First-principles data

| Compound | Space group | System | Theory | Result | measured |
|---|---|---|---|---|---|
| Nb2Hf2CN3 | P4/mmm, No. 123 | - | GGA-PBEsol | mean atomic volume 11 Å³ per atom | - |
| InSb2 | P-3m1 | - | r²SCAN | D_calc 6.859 g/cm³; mean distance to the closest neighbouring atom 3.064 Å; unit cell dimension a 4.292 Å; c lattice constant 5.438 Å; In-site bond length averaged over the 6 nearest neighbours 3.076 Å | - |
| 2H-SiC | P63mc | +1.2% uniaxial strain along [1-100] | GW (G₀W₀@HSE06) | calculated energy band gap 3.5 eV | unstrained SiC (2H, P63mc): band gap = 3.33 eV (indirect) |
| Al3NP2 | P-4m2 | +1.5% uniaxial strain along [001] | GGA-PBEsol | lowest optical-branch frequency at the BZ center (negative for an imaginary mode) 91.56 cm⁻¹; mean phonon thermal conductivity κ_ph at a temperature of 300 K 26.53 W/m·K; κ_L perpendicular to c at 300 K 31.07 W/m·K; lattice thermal conductivity κ_L along c at 300 K 17.44 W/m·K; average κ_L at 300 K (isotopically pure) 26.53 W/m·K | - |